Simulation summary

Task: estimate the HSE06 on r2SCAN geometries result for an O atom (bonded to 2 In and 1 Ga; 3.43 Å from the defect) at interstitial H (charge +1; as a hydroxyl; nearest metals Ga at 2.4 Å, Ga at 2.5 Å, Ga at 2.6 Å, Ga at 2.6 Å and In at 2.7 Å) in In-Ga-Zn oxide (amorphous, 1:4:1 metal atomic ratio) (remark: such values missed their lab check; a learned potential made the glass; the sign means little, as η is near 1).
Answer: ¹⁷O quadrupolar coupling constant C_Q -4.43 MHz

Task: estimate the LAK on r2SCAN geometries result for an O atom (bonded to 2 Ga and 1 Zn; to 3 Ga and 1 Zn without the defect; 1.91 Å from the defect) at an O vacancy (charge +2; the missing O was bonded to 1 Ga and 2 Zn; nearest metals Ga at 1.9 Å, Zn at 2.9 Å, Ga at 2.9 Å, Zn at 3.0 Å and Zn at 3.1 Å) in amorphous ternary oxide containing gallium and zinc in a mole ratio of 2 to 1 (remark: such values missed their lab check; a learned potential made the glass).
Answer: ¹⁷O quadrupolar coupling constant C_Q 3.75 MHz

Task: estimate the LAK on r2SCAN geometries result for an O atom (bonded to 4 Zn; 2.68 Å from the defect) at interstitial H (charge +1; as a hydroxyl; nearest metals Zn at 2.4 Å, Zn at 2.5 Å, Zn at 2.7 Å, Ga at 3.1 Å and Ga at 3.1 Å) in In-Ga-Zn oxide (amorphous, 1:2:1 metal atomic ratio) (remark: such values missed their lab check; a learned potential made the glass).
Answer: ¹⁷O quadrupolar coupling constant C_Q 2.45 MHz

Task: estimate the LAK on r2SCAN geometries result for an O atom (bonded to 2 In, 1 Ga and 1 Zn; 3.98 Å from the defect) at interstitial H (charge +1; as a hydroxyl; nearest metals Ga at 2.3 Å, In at 2.8 Å, In at 2.9 Å, In at 3.2 Å and In at 3.3 Å) in low-density amorphous structure of InGaZnO4 at 5.53 grams per cubic centimetre (remark: such values missed their lab check; a learned potential made the glass).
Answer: ¹⁷O quadrupolar coupling constant C_Q -1.92 MHz

Task: estimate the r2SCAN with semicore states result for an O atom (bonded to 2 In and 2 Zn at 2.04 to 2.20 Å) in In-Ga-Zn oxide (amorphous, 5:1:6 metal atomic ratio) (pristine structure from quench run 2) (remark: such values missed their lab check; a learned potential made the glass; the sign means little, as η is near 1).
Answer: ¹⁷O quadrupolar coupling constant C_Q -3.84 MHz

Task: estimate the r2SCAN meta-GGA result for an O atom (bonded to 1 Ga and 3 Zn at 1.92 to 2.02 Å) in amorphous In-Ga-Zn oxide (In:Ga:Zn = 1:1:2) (defect-free, quenched sample 3) (remark: such values missed their lab check; a learned potential made the glass).
Answer: ¹⁷O quadrupolar coupling constant C_Q 0.98 MHz and η (EFG) 0.88

Task: estimate the r2SCAN with semicore states result for an O atom (bonded to 2 In and 2 Zn at 1.95 to 2.18 Å) in amorphous In-Zn oxide (In:Zn = 1:1) (defect-free, quenched sample 4) (remark: such values missed their lab check; a learned potential made the glass; the sign means little, as η is near 1).
Answer: ¹⁷O quadrupolar coupling constant C_Q -1.52 MHz

Q: What does LAK on r2SCAN geometries give for an O atom (bonded to 3 In and 1 Ga; 3.25 Å from the defect) at interstitial H (charge +1; as a hydroxyl; nearest metals In at 2.4 Å, Ga at 2.6 Å, In at 2.7 Å, In at 2.9 Å and Ga at 3.2 Å) in amorphous In-Ga oxide (In:Ga = 3:1) (remark: such values missed their lab check; a learned potential made the glass)?
A: The ¹⁷O quadrupolar coupling constant C_Q is -1.87 MHz.